Formula	Case	Functional	Remark	Vertical (+2 → +1) level relative to the valence band maximum of 4H-SiC [eV]	Reorganization energy in the final charge state, q = +2 → +1 [eV]	1D configuration coordinate offset ΔQ, charge states +2/+1 [amu^½ Å]
an O vacancy near the interface of SiO2 on the polar faces of 4H-SiC (model 3)	4.4 Å into the amorphous SiO2 from interface 2, the C face, (000-1), of 4H-SiC against SiO2, at a site bonded to 2 Si	HSE06	one site in one model; a metastable level; this method missed its lab check	3.04	2.47	3.5